First-principles data

Co_Si at the (211) twin boundary in C11b WSi2, solute swapped for a Si atom 2.5 Å from the plane of the boundary, one per 0.85 nm² of boundary area; r²SCAN (remark: not checked against measurements; may not be fully relaxed); segregation energy from a substitutional site in bulk WSi2 (negative if bound) -0.17 eV
Mn substituting for W at the coincidence interface of tetragonal WSi2(110) with Si-terminated 3C-SiC(111), substituting for W 1.3 Å from the interface plane, one solute atom per 0.71 nm², matched at 4:9 surface cells, rotated by 0.2°, SiC strained by -1.7% and -2.5%; r²SCAN (remark: not checked against measurements; an idealized interface, with no sites tried inside the SiC); segregation energy from a substitutional site in bulk WSi2 (negative if bound) -0.74 eV
substitutional W on Si sites at the WSi2(110)/TiN(111) interface (tetragonal WSi2, Ti-terminated TiN), replacing the most compressed Si, coverage one antisite atom per 0.71 nm², 4:9 matching of surface cells, rotation 0.2°, TiN strain 1.2% and 0.4%; r²SCAN (remark: not checked against measurements; an idealized interface, with no sites tried inside the TiN); segregation energy from a substitutional site in bulk WSi2 (negative if bound) -0.99 eV